fcc Nd in No. 225, NM calculation by DFT-r2SCAN -> E_f 0.01 eV/atom
Au-Zn compound AuZn₅ in No. 189, (0001) surface by DFT-r2SCAN -> specific surface energy 0.74 J m-2
BiIn2S4 in P4/nnc by DFT-r2SCAN -> V/N 28.3 Å3/atom
Zr₂AlC MAX phase in No. 194 by DFT-r2SCAN -> equilibrium crystal shape (ECS) elongation 1.15, ECS flatness 1, percentage of total facet area from the dominant form in the equilibrium morphology 42.3 %, average surface energy of the equilibrium crystal shape 1.87 J m-2, formation energy E_f of 5 nm NPs -0.485 eV/atom, sphericity (Wulff construction) 0.94
BeAl₂SiN₄ in No. 31, NM calculation by r2SCAN+rVV10 -> volumetric mass density 3.27 g/cm3, cohesive energy (E_coh) 5.96 eV/atom
zirconium nickel nitride (Zr₄Ni₂N) in No. 227 by DFT-r2SCAN -> E_f -0.84 eV/atom
yttrium iridium silicide (YIr₂Si) in No. 194 by r2SCAN+rVV10 -> modulus of rigidity 98 GPa, Young's modulus E 255 GPa
polarite (PdBi), (221) surface by DFT-r2SCAN -> specific surface energy 0.64 J m-2